monoclinic ZrO2 in P21/c, Se on O's site, charge -1, spin 1/2, on the O site with 3 Zr at a mean 2.09 Å, about C1 symmetry, nucleus: Zr with 7 O at 2.06 to 2.31 Å, 5.59 Å from the atom with the most spin by DFT-HSE06 (remark: not checked against measurements) => quadrupole coupling eQVzz/h of ⁹¹Zr -25.8 MHz, field-gradient asymmetry η 0.33